Computed values

CaMg2MnH8 (P-3m1); DFT (r2SCAN); EFG tensor eigenvalue V_zz for Ca -1.42 ×10²¹ V/m²; EFG asymmetry parameter η at the Ca site 0.00; size of the Ca NMR quadrupolar coupling C_Q 1.40 MHz; highest nuclear quadrupole resonance frequency of calcium 0.300 MHz; EFG tensor eigenvalue V_zz for Mg -0.68 ×10²¹ V/m²; EFG asymmetry parameter η at the Mg site 0.00
Au7GaGe2 (Cmmm, no. 65); DFT (r2SCAN); gold 5d density of states at the Fermi energy per eV per gold atom 0.10; gallium 4s density of states at the Fermi energy per eV per gallium atom 0.16; gallium 4p density of states at the Fermi energy per eV per gallium atom 0.40; germanium 4s density of states at the Fermi energy per eV per germanium atom 0.070; germanium 4p density of states at the Fermi energy per eV per germanium atom 0.48
VWIr6 (P4/mmm, no. 123); DFT (r2SCAN); N(E_F) with SOC 0.51 per eV per atom; cohesive energy E_c including the spin-orbit interaction 6.75 eV atom⁻¹
Pd6Bi2Te (Immm, no. 71); DFT (r2SCAN); real part of the dielectric constant at a wavelength of 633 nm 0.21; imaginary relative permittivity (2nk) at 633 nm 16